Calculated properties

We ran r²SCAN with HSE06's shift on amorphous Ti64Nb36 oxide (remark: a learned potential made the glass) and found that its calculated Tauc-plot optical bandgap is 4.03 eV and its index of refraction (n) for 633 nm light is 2.358.

We ran r²SCAN+rVV10 on non-crystalline 91.9HfO$_2$–5.4Nb$_2$O$_5$–2.7Al$_2$O$_3$ (mol%) (remark: a learned potential made the glass) and found that its mass density is 8.608 g/cc, its modulus of elasticity is 137 GPa, its average cation coordination number is 6.23, its mean bond distance is 2.080 Å and its formation energy per atom is -3.60 eV atom⁻¹.

When amorphous Sn56Zn32Si12 oxide is calculated with r²SCAN with HSE06's shift (remark: a learned potential made the glass), the index of refraction (n) for 633 nm light is 1.985.

When amorphous Ge20Ga12Te68 is calculated with a learned potential, the mass density is 5.309 g/cc, the number density n is 29.16 atoms/nm³ and the average coordination is 2.806.

When amorphous Sn54In46 oxide is calculated with r²SCAN with HSE06's shift (remark: a learned potential made the glass), the index of refraction (n) for 633 nm light is 2.116.

When non-crystalline 26.5La$_2$O$_3$–25Al$_2$O$_3$–48.5HfO$_2$ (mol%) is calculated with r²SCAN+rVV10 (remark: a learned potential made the glass), the mass density is 6.494 g/cc, the modulus of elasticity is 113 GPa, the average cation coordination number is 5.91, the mean bond distance is 2.197 Å and the formation energy per atom is -3.61 eV atom⁻¹.

When non-crystalline 75SiO$_2$–13.1La$_2$O$_3$–11.9B$_2$O$_3$ (mol%) is calculated with r²SCAN (remark: a learned potential made the glass), the dielectric constant κ (static) is 7.29.

When non-crystalline As$_{18}$Si$_{11}$Te$_{58.2}$Se$_{12.8}$ is calculated with r²SCAN+D3 (remark: a learned potential made the glass), the calculated bandgap without tail states is 1.12 eV.